[DFT (r2SCAN)] IrAl (Pm-3m), free-standing 1.06 nm thick (110) film, 5 atomic layers: electronic density of states at the Fermi energy, N(EF) = 0.365 states/(eV atom)
[HSE06 on r2SCAN+rVV10 geometries] V in place of Nb at the 180° domain wall on (11-20) in R3c LiNbO3, the Y wall, charge 0, defect at (0.5, 0.5, 0.5) of the non-polar parent's rhombohedral cell, one defect per 82 Å² of wall (remark: not checked against measurements): energy barrier for the DW to step through the point defect, easy direction of motion = 0.377 eV, activation energy of the single wall step that crosses the defect, taken in the harder direction = 0.378 eV, overall migration barrier of the domain wall past the defect in the easier direction = 0.532 eV, Ea for domain-wall motion past the defect (overall, hard direction) = 0.534 eV, pristine-wall migration barrier for the same area of wall = 0.219 eV